* orthorhombic Ba$_{2}$ZrTiO$_{6}$ in Pmm2, orthorhombic, under 6 GPa pressure: PBE lattice constant a 4.090 Å, lattice constant b 8.087 Å, lattice constant c 4.139 Å, density 6.183 g/cm³, mean distance to the nearest neighbour 2.134 Å, shortest distance from O to its first shell of neighbours 1.830 Å
* orthorhombic ZrTiMo$_{2}$Si$_{4}$ in Pmm2, orthorhombic: r²SCAN lattice constant a 3.043 Å, lattice constant b 7.856 Å, lattice constant c 5.279 Å, density 5.833 g/cm³, mean distance to the nearest neighbour 2.572 Å, shortest distance from Mo to its first shell of neighbours 2.501 Å